{"formula": "gaseous AuMe2", "case": "name: dimethylgold", "xc": "G0W0@ωB97X-D3(BJ)//ωB97X-D3(BJ)", "remark": "not checked against measurements", "BE of occupied level 1 (levels counted from the highest, degeneracies grouped) [eV]": 8.3, "BE of occupied level 2 (levels counted from the highest, degeneracies grouped) [eV]": 9.5, "BE of occupied level 3 (levels counted from the highest, degeneracies grouped) [eV]": 9.8, "BE of occupied level 4 (levels counted from the highest, degeneracies grouped) [eV]": 10.9, "BE of occupied level 5 (levels counted from the highest, degeneracies grouped) [eV]": 11.1, "BE of occupied level 6 (levels counted from the highest, degeneracies grouped) [eV]": 11.3}
{"formula": "orthorhombic lead zirconium oxide", "case": "Se-on-O substitution (Se_O), 4f site, 2 Zr at ⟨d⟩ = 2.05 Å, most favourable chemical-potential limit: Δμ(Se) = -0.32 eV, Δμ(O) = -1.47 eV", "xc": "r²SCAN with HSE06 band edges", "remark": "not converged with the cell's size; a lower state may be missing; not checked against measurements", "formation energy in the -1 charge state with the Fermi level at the valence band maximum [eV]": 7.00}
{"formula": "clean p(2×2)-reconstructed Si₀.₅Ge₀.₅(100) surface with asymmetric dimers", "case": "F atom (bonded to Si of the surface) of reacted WF6 (split into F5W (on Ge and Si) and F (on Si)), surface coverage 0.82 nm⁻²", "xc": "r²SCAN on r²SCAN+rVV10 geometries", "remark": "one random arrangement of the alloy; other products may be lower", "ground-state q_Bader(F) [e]": -0.85}
{"formula": "antipolar Pbca phase of ZrO₂ with Na substituted on 6.25% of the cation sites and 4.69% of the O sites vacant for charge compensation", "case": "zero external stress, random alloy modelled by one Zr₃₀Na₂O₆₁ SQS", "xc": "HSE06 on r²SCAN+rVV10 geometries", "remark": "not checked against measurements", "calculated band-gap energy (counting any defect levels) [eV]": 5.27}
{"formula": "La-substituted rutile TiO₂ with interstitial lithium (8-f.u. supercell, 2 La_Ti, 2 Li_i)", "case": "most favorable arrangement found, P1 symmetry, no external stress", "xc": "DD-PBE0 on r²SCAN+rVV10 geometries", "remark": "not checked against measurements; the rutile cell is partly reconstructed", "calculated band-gap energy [eV]": 4.91}
{"formula": "amorphous In-Ga-Zn oxide (In:Ga:Zn = 1:2:1)", "case": "O atom (bonded to 1 In and 2 Ga; 3.14 Å from the defect) at an O vacancy (charge 0; the missing O was bonded to 1 In, 1 Ga and 1 Zn; nearest metals Ga at 1.7 Å, In at 1.8 Å, Zn at 1.9 Å, Ga at 3.7 Å and In at 4.0 Å)", "xc": "r²SCAN", "remark": "not checked against measurements; a learned potential made the glass; with the core hole its sign may differ", "O 1s binding energy shift without final-state effects, relative to the O average in the defect-free film [eV]": -0.21, "initial-state contribution to the O 1s binding energy shift, referenced to the same atom with no defect present [eV]": 0.07}
{"formula": "Rh(CH2CHCHCH2)Cp adsorbed on Rh(211) precovered with 7.9 NH per nm²", "case": "1.78 nm² cell", "xc": "RPBE//rev-vdW-DF2", "remark": "the same calculation in rev-vdW-DF2 missed its lab check on clean surfaces; it binds differently on the clean surface", "shift in adsorption energy vs. the clean surface (positive if weaker) [eV]": 1.56}
{"formula": "Mo(CH3C(O)CC(CH3)O)(acac) adsorbed on Mo(110) precovered with 11.4 O per nm²", "case": "1.75 nm² cell, acac: acetylacetonate", "xc": "rev-vdW-DF2", "remark": "the layer rearranges into a higher form than its reference, and a lower one may exist; an adsorbed state may be short-lived; the layer has a lower arrangement that the search missed", "d_min(Mo_ads-Mo_surf) [angstrom]": 2.66, "d_min(C–Mo), adsorbate C to surface Mo [angstrom]": 2.12, "d_min(O–Mo), adsorbate O to surface Mo [angstrom]": 2.19, "longest intra-adsorbate C-C bond length [angstrom]": 1.51, "maximum Mo-O bond length within the adsorbate [angstrom]": 2.24, "maximum C-O bond length within the adsorbate [angstrom]": 1.46}
{"formula": "proton dissociation step [Au(C₃H₄N₂)(H₂O)₃]^3+ <=> [Au(C₃H₄N₂)(OH)(H₂O)₂]^2+ + H^+ in water", "case": "ligand, in any protonation state: pyrazole", "xc": "r²SCAN-D4/SMD//B3LYP-D4 with no outer waters and a literature proton hydration energy", "remark": "the same calculation in ωB97M-V/SMD missed its lab check; the method's mean absolute error on like measurements is 4.0 log units", "ionisation constant pKa at 25 °C": -17.2}
{"formula": "1L-PtSe₂ on polar 1L-CuGaP₂Se₆", "case": "√3×√3/1×1 supercell, twist angle 30°, polar layer strained to match, its polarization pointing toward PtSe₂, which is on its Cu side", "xc": "rev-vdW-DF2", "remark": "not checked against measurements; sensitive to the choice of valence shells", "layer-layer binding energy [meV/Å^2]": 20.67, "interlayer separation measured between the facing planes of atoms [angstrom]": 2.690}
{"formula": "amorphous InGaO_x (In/Ga = 3/1)", "case": "O atom (bonded to 2 In and 1 Ga; to 3 In and 1 Ga without the defect; 2.75 Å from the defect) at an O vacancy holding one H (charge +1; as H on metal; the missing O was bonded to 3 In and 1 Ga; nearest metals In at 2.1 Å, In at 2.1 Å, Ga at 2.4 Å, In at 2.6 Å and In at 3.6 Å)", "xc": "r²SCAN", "remark": "not checked against measurements; a learned potential made the glass; without the cell's charged background, about 0.2 eV higher per unit of positive charge; with the core hole its sign may differ", "O 1s binding energy shift without final-state effects, relative to the O average in the defect-free film [eV]": 0.43, "initial-state contribution to the O 1s binding energy shift, referenced to the same atom with no defect present [eV]": 0.08}
{"formula": "magnesia (MgO)", "case": "Os-on-Mg substitution (Os_Mg), charge +1, spin 1/2, about D4h symmetry, nucleus: O with 1 Os at 2.07 Å and 5 Mg at 2.13 to 2.16 Å, 2.07 Å from the atom with the most spin, mean of 4 alike", "xc": "DD-PBE0 on HSE06 geometries", "isotropic ¹⁷O HFCC [MHz]": -3.23, "A_dip(¹⁷O) (A∥ = A_iso + 2A_dip) [MHz]": -8.50, "¹⁷O CQ [MHz]": -3.87, "spin density integrated over the atom's Voronoi cell [electrons]": 0.051}